DFT results

1. polar Pca2₁ Hf0.5Zr0.5O2 containing Sc on 6.25% of cation sites together with compensating O-site vacancies on 1.56% of O sites, (111) film, -2% biaxial strain, Hf15Zr15Sc2O63 SQS cell, homogeneous polarization switching via the tetragonal phase: r2SCAN+rVV10 volume per cation site (at the transition state) 33.14 Å³, calculated band gap (at the transition state) 4.35 eV
2. a-InGaZnO (In:Ga:Zn = 1:3:2), H atom (neighbours Zn at 1.66 Å (which has 3 O), Zn at 1.67 Å (3 O); nearest O at 2.57 and 2.63 Å) at interstitial H (charge -1; as H on metal; nearest metals Zn at 1.7 Å, Zn at 1.7 Å, Ga at 2.8 Å, Ga at 3.0 Å and Ga at 3.4 Å): r²SCAN (remark: such values missed their lab check, which had only other elements; a learned potential made the glass; usually not the lowest form at this charge) quadrupole coupling C_Q of ²H 0.074 MHz, field-gradient asymmetry η 0.20
3. Hf_Ru substitutional defect in the outermost plane of the stepped Ru(10-15) facet: rev-vdW-DF2 (remark: this method missed its lab check on pure metals) substitution energy (Hf taken from solid Hf, Ru returned to solid Ru) -1.86 eV, segregation energy (from the like site 3.9 Å deep, negative if this site is favored) -0.95 eV
4. gaseous SiMeF, name: fluoro(methyl)silicon: PBE0-D3(BJ)//ωB97X-D3(BJ) (remark: this method's mean absolute error is over its lab check's limit) adiabatic electron affinity 0.51 eV
5. the reaction Ir(C2H5)Cl2* → IrCl2* + C2H5* on Ir(111): optB88-vdW//rev-vdW-DF2 (remark: the same calculation in rev-vdW-DF2 missed its lab check; only an estimate, as no saddle converged) activation barrier from the adsorbed reactant 0.42 eV
6. alpha-quartz SiO2 (P3221, No. 154), F_O-H_i associate, charge -1, spin 1/2, about C1 symmetry, nucleus: O with 2 Si at 1.61 to 1.65 Å, 1.65 Å from the atom with the most spin: PBEsol on HSE06 geometries (remark: this charge is never the stable one) isotropic ¹⁷O hyperfine coupling a -14.9 MHz, axial ¹⁷O hyperfine coupling b (A∥ = a + 2b) -2.41 MHz, quadrupole coupling eQVzz/h of ¹⁷O -5.57 MHz, net spin on the atom (in its Voronoi cell) 0.016 electrons
7. gas-phase ion-pair dissociation e⁻ + AsF2Cl → AsF2⁺ + Cl⁻ + e⁻: B2GP-PLYP-D3(BJ)//ωB97X-D3(BJ) (remark: not checked against measurements) thermochemical threshold energy at 0 K 8.95 eV
8. Mo(110) + 3.6 F nm⁻² (terrace), etch step *MoF3 + *F → MoF4(g) (the Mo is an adatom, and takes F from the terrace), lateral cell area of 1.12 nm²: rev-vdW-DF2//r2SCAN+rVV10 (remark: not checked against measurements; the open-shell product is less sure) reaction energy (to the separated products) 4.16 eV
9. monoclinic HfO2, N_i, net magnetization 1 μB (q = -2), 0 μB (q = -3): HSE (remark: one charge is never the lowest (negative U); the same atoms are lower as another defect; such values missed their lab check) relaxation energy (charge -2, from the geometry of charge -3) 1.79 eV, Huang Rhys factor (charge -2, from the geometry of charge -3) 79, effective phonon energy (charge -2, along the -2/-3 configuration coordinate) 20 meV, relaxation energy (charge -3, from the geometry of charge -2) 1.85 eV, Huang Rhys factor (charge -3, from the geometry of charge -2) 77, effective phonon energy (charge -3, along the -2/-3 configuration coordinate) 21 meV
10. (La, Al) co-substituted perovskite SrTiO3 (1 La on Sr sites and 1 Al on Ti sites per 4 formula units), lowest arrangement found, (111) film at -2% biaxial strain, space group P1, pseudocubic axes a ≤ b ≤ c: DFT-LDA (remark: not checked against measurements; for one orientation of the dopants) lattice constant a 3.778 Å, lattice constant b 3.784 Å, lattice constant c 3.816 Å, volume per formula unit 54.52 Å³, mean bond angle at the anions that join octahedra 168.7 degrees, largest deviation of a cell angle from 90° 1.5 degrees
11. a-InGaZnO (In:Ga:Zn = 1:1:2), Zn atom (bonded to 4 O; 3.41 Å from the defect) at interstitial H (charge -1; as H on metal; nearest metals Zn at 1.7 Å, Zn at 1.7 Å, Zn at 2.7 Å, In at 2.9 Å and Zn at 3.0 Å): r²SCAN (remark: such values missed their lab check; a learned potential made the glass; usually not the lowest form at this charge) quadrupole coupling C_Q of ⁶⁷Zn 26.5 MHz, field-gradient asymmetry η 0.24
12. isolated Be⁰–P⁰ atom pair, lowest-energy state found, classical scattering from the repulsive branch, as a function of c.m. collision energy: scalar-relativistic CCSD(T) (remark: not checked against measurements) momentum-transfer cross section (at 100 eV) 1.63 Å², momentum-transfer cross section (at 300 eV) 0.774 Å², momentum-transfer cross section (at 1000 eV) 0.300 Å², momentum-transfer cross section (at 3000 eV) 0.0970 Å²
13. aqueous acid–base equilibrium [WO(O2)2(H2O)2] ⇌ H⁺ + [WO(O2)2(OH)(H2O)]⁻, ligand, in any protonation state: peroxide: ωB97M-V/SMD//B3LYP-D4 with 12 explicit outer waters (remark: this method missed its lab check; the method's mean absolute error on like measurements is 1.6 log units) pKa at 25 °C -1.1, standard Gibbs energy of reaction at 25 °C -6.2 kJ/mol
14. HCOOH on Si(110) terminated by one H atom per surface Si atom, coverage 0.80 per nm², reacted: CH3O2 (with H from the surface, on Si): HSE06-D3//r2SCAN+rVV10 (remark: not checked against measurements; other products may be lower) reactive adsorption energy from the gas (negative if exothermic) -1.10 eV
15. zircon-type HfSiO4, As_O: HSE (remark: the host's gap may be too narrow; not checked against measurements) transition level above valence band (+3/+1) 2.79 eV, transition level below conduction band (+3/+1) 4.42 eV, transition level above valence band (+1/0) 3.41 eV, transition level below conduction band (+1/0) 3.81 eV, transition level above valence band (0/-1) 4.30 eV, transition level below conduction band (0/-1) 2.91 eV
16. rutile SnO2 (P42/mnm), B on Sn's site, with the pure elements as reservoirs: HSE (remark: not checked against measurements) formation energy with Fermi level in mid gap 3.02 eV, most stable charge with Fermi level in mid gap -1 e, formation energy with Fermi level at valence band top (charge +3) -0.04 eV, formation energy with Fermi level at valence band top (charge +2) 0.60 eV, formation energy with Fermi level at valence band top (charge 0) 3.05 eV, formation energy with Fermi level at valence band top (charge -1) 4.45 eV
17. gas-phase reaction In(NEt2)3 + NH3 → In(NH2)(NEt2)2 + HNEt2: PBE0-D3(BJ) (remark: not checked against measurements; the saddle lies below the separated products; the reactants first form a complex; the barrier from the reactants' complex may be much higher) activation enthalpy at 298 K (one step, from separated reactants) -33.4 kJ/mol, activation entropy at 298 K and 1 bar (one step, from separated reactants) -174 J/(mol K)
18. InP, Fe_In, net magnetization 5 μB (q = 0), 4 μB (q = -1): HSE (remark: this level is far from its measurements; such values missed their lab check) emission width at 0 K (electron capture at charge 0) 0.13 eV, emission width at 0 K (hole capture at charge -1) 0.13 eV
19. the gas-phase dissociation Rh(iPr-amd) → Rh + iPr-amd, iPr-amd: N,N'-diisopropylacetamidinato: PBE0-D3(BJ)//ωB97X-D3(BJ) (remark: not checked against measurements; a ground state's spin is unsure; an atom's spin-orbit lowering may be too small) bond dissociation energy at 0 K 2.89 eV
20. CpH adsorbed on Si-terminated tetragonal MoSi2(112): optB88-vdW//rev-vdW-DF2 (remark: the same calculation in rev-vdW-DF2 missed its lab check) adsorption energy (negative if bound) -1.85 eV, formation energy (against CH4(g) and H2(g)) 4.12 eV
21. a shorted capacitor of wurtzite Al0.67Sc0.33N (0001) between Pt(111) electrodes, 8 cation planes thick, ordered alloy with zigzag chains of the rarer cation, fcc Pt strained to fit the film, single domain, with 1 N added for each outermost cation at its top interface, polarized away from the top interface: TASK on r2SCAN+rVV10 geometries (remark: the same calculation in HSE06 missed its lab check; an interface reacted) electron barrier (interface that the polarization points away from) 2.78 eV, electron barrier (interface that the polarization points toward) 2.63 eV, hole barrier (interface that the polarization points away from) 1.13 eV, hole barrier (interface that the polarization points toward) 1.29 eV
22. CH3CH2CH2(a) → CH3CH2CH(a) + H(a) on CoSi(100)-Co/Si: r2SCAN+rVV10//rev-vdW-DF2 (remark: the same calculation in rev-vdW-DF2 missed its lab check; the slab's lower magnetic state isn't used) activation barrier from the adsorbed reactant 0.63 eV
23. otherwise H-covered 4H-SiC(000-1), reaction H(g) + SiH3* → SiH2* + H2(g) (abstraction by a radical) at a surface C atom, a neighbouring C bears H, 0.98 nm² cell: RPBE//r2SCAN+rVV10 (remark: not checked against measurements) adsorption energy before reaction (negative if bound) 0.07 eV, reaction energy (from the separated reactants to the separated products) -0.80 eV, reaction energy (from the separated reactants to the adsorbed products, before desorption) -0.79 eV, desorption energy of the gaseous product -0.01 eV
24. amorphous Al2O3 with 7.2 OH per nm², reaction [C4H4N]* + MoCl5 → Cl* + [C4H4N]MoCl4 at a full inhibitor layer of pyrrole (bound by pyrrole + OH* → C4H4N* + H2O; 2.7 per nm²), less one molecule per cell,, 1.11 nm² cell: optB88-vdW//r2SCAN+rVV10 (remark: not checked against measurements; one patch of a glass that a learned potential made; the slab has a lower form) reaction energy (from the separated reactants to the separated products) -0.02 eV
25. a-InGaZnO (In:Ga:Zn = 3:1:2), O atom (bonded to 2 In, 1 Ga and 1 Zn; 3.26 Å from the defect) at interstitial H (charge -1; as H on metal; nearest metals In at 1.8 Å, In at 2.0 Å, In at 2.8 Å, In at 3.0 Å and In at 3.4 Å): r²SCAN (remark: not checked against measurements; a learned potential made the glass; usually not the lowest form at this charge; includes a lasting rearrangement of the glass; without the cell's charged background, about 0.2 eV higher per unit of positive charge; with the core hole its sign may differ) initial-state O 1s binding-energy shift (relative to its element's mean in the defect-free film) -0.03 eV, initial-state O 1s binding-energy shift (relative to the same atom without the defect) -0.01 eV
26. hydroxylated bixbyite Y2O3(111) (3.1 bridging OH per nm²) with adsorbed N2H4, associative (non-dissociative) adsorption at 0.52 nm⁻²: r2SCAN+rVV10 deformation energy of the surface 0.25 eV, deformation energy of the adsorbate 0.06 eV, interaction energy of the deformed adsorbate and surface -1.59 eV, nonlocal dispersion term of the adsorption energy -0.21 eV, zero-point energy change on adsorption 0.08 eV, highest harmonic wavenumber of the adsorbate 3516 cm-1
27. O_i in amorphous InGaZnO4 with a low mass density of 4.75 g/cm³, at a site where it rests at charge 0 as a peroxide ion, with O bonded to Zn at 1.96 Å, Ga at 2.13 Å, and O bonded to Zn at 2.02 Å, In at 2.16 Å: DD-PBE0 (remark: a learned potential made the glass; not checked against measurements, and a related check on crystals missed; a single hole may be bound too weakly; one site in one model) transition level below conduction band (0/-1) 1.63 eV, transition level below conduction band (-1/-2) 1.47 eV, transition level above valence band (0/-1) 2.62 eV, transition level above valence band (-1/-2) 2.79 eV
28. N_O defect in a-In-Ga-Zn-O with a cation ratio of In:Ga:Zn = 1:2:1, site bonds in the undoped host: Ga–O 1.85 Å, Zn–O 1.94 Å, In–O 2.27 Å, EF = E_VBM + Eg, atomic references ½N2 and ½O2: HSE (remark: a learned potential made the glass; not checked against measurements, and a related check on crystals missed; one site in one model) formation energy (charge +1) 5.93 eV, formation energy (charge -1) 3.79 eV
29. CHCOH on Cu(111): RPBE//rev-vdW-DF2 (remark: the same calculation in rev-vdW-DF2 missed its lab check on binding energies) harmonic free energy of adsorption at 10 Pa (200 °C) 0.21 eV, harmonic free energy of adsorption at 10 Pa (300 °C) 0.49 eV, harmonic free energy of adsorption at 10 Pa (400 °C) 0.76 eV
30. Si22C22O33H66 supercell representing low-k OSG (SiCOH) with one terminal methyl per Si, one Xe atom, at the minimum-energy site of one simulation cell, centre 2.66 Å from the closest atom of the guest-free glass, closest contact Xe···H = 2.84 Å: PBE0-D3(BJ) on r2SCAN+rVV10 geometries (remark: not checked against measurements; the glass is a bond-switching model) solution energy (from the free gas, negative if bound) -0.17 eV
31. Ga dangling bond back-bonded to three As atoms near the HfO2/GaAs(110) interface, in GaAs, 0.9 Å from interface 2 (lower (110) face of GaAs, against HfO2): TASK (remark: one site in one model; shallow levels aren't counted) stable charge with the Fermi level at the VBM of GaAs 1 e, stable charge with the Fermi level at the CBM of GaAs -1 e
32. gas-phase reaction CoCp(CO)(NMe3) → CoCp(NMe3) + CO: a collision-limit estimate on r2SCAN-D4//PBE0-D3(BJ) (remark: not checked against measurements; a ground state's spin is unsure) log10 of an upper bound on the high-pressure rate constant in s⁻¹ (200 °C) -0.1, log10 of an upper bound on the high-pressure rate constant in s⁻¹ (300 °C) 3.0, log10 of an upper bound on the high-pressure rate constant in s⁻¹ (400 °C) 5.1